## ordered MgAs₀.₇₅P₁.₂₅ (space group No. 1)
r2SCAN results
mass density: 2.702 g/cm^3
average distance from each atom to its closest neighbor: 2.352 Å
lattice parameter a: 5.375 Å
lattice constant b: 5.458 Å
length of lattice vector c: 9.990 Å
average distance between P and its 2 nearest neighbours: 2.263 Å

## Cu₂In₂Sb(100) slab (space group No. 12), 17.2 Å film
r2SCAN results
vacuum work function: 4.13 eV

## CdSbO3 (space group R3), neutral Cd vacancy (site 2 of 2), 30-atom cell
r2SCAN results
average outward relaxation of the first-neighbor shell around the defect: 0.151 Å
largest displacement of a host atom: 0.400 Å

## Pt₉In₂Bi (space group No. 123), Pt_In⁰ center, 24-atom cell, from the pure elements
PBEsol results
formation energy: 2.18 eV

## BaIr₂Sn₂(100) slab (space group No. 139), 8.9 Å film
PBEsol results
calculated band gap: 0.00 eV

## ZrAg₅(110) slab (space group No. 123), 6.2 Å film
HISS results
calculated band gap: 0.00 eV

## V₄MnAl (space group No. 123), Zr_V center (next to 4 Al, 1 Mn and 9 V), 1 in 16
r2SCAN+SOC results
DOS within ~0.4 eV of E_F: 0.990 states/eV per atom

## Sc₃IrO(101̄0) slab (space group No. 167), 5.3 Å film
r2SCAN results
average distance from each atom to its closest neighbor: 2.195 Å
slab thickness d between the centres of the outermost atoms: 4.420 Å
shortest interatomic distance: 2.011 Å

## Ti2NbPd8 (space group C2/m)
optB88-vdW results
calculated band gap: 0.00 eV

## BaSbAs (space group No. 156)
LDA results
calculated band gap: 0.00 eV

## Ni₄AgS₈ (space group No. 216)
r2SCAN results
lattice parameter a: 9.651 Å
mass density: 4.427 g/cm^3
average distance from each atom to its closest neighbor: 2.278 Å
shortest interatomic distance: 2.262 Å

## ordered Sn₀.₃Ge₀.₃Si₀.₄ (space group No. 8), Al_Ge center (next to 1 Ge, 1 Si and 2 Sn), 1 in 9
r2SCAN results
lattice parameter a: 13.78 Å
lattice constant b: 4.082 Å
length of lattice vector c: 10.16 Å
average bond length at the dopant site (4 nearest neighbors): 2.544 Å
change in cell volume per atom: 0.224 %

## Y₅NiSe₄ (space group No. 87), Br_Se center, 1 in 12
r2SCAN results
lattice parameter a: 9.102 Å
length of lattice vector c: 5.792 Å
average bond length at the dopant site (6 nearest neighbors): 3.036 Å
change in cell volume per atom: 0.514 %

## SrHfPt (space group No. 129)
r2SCAN results
lattice parameter a: 4.690 Å
length of lattice vector c: 7.405 Å
mass density: 9.403 g/cm^3
average distance from each atom to its closest neighbor: 2.922 Å
shortest interatomic distance: 2.679 Å

## BaPd₆Si₄ (space group No. 187)
r2SCAN results
lattice parameter a: 7.108 Å
length of lattice vector c: 4.083 Å

## gamma-dinickel orthosilicate, F_O center, 1 in 16
HLE17 results
net spin magnetization integrated over the cell: 15 Bohr magnetons
maximum local spin moment: 1.617 Bohr magnetons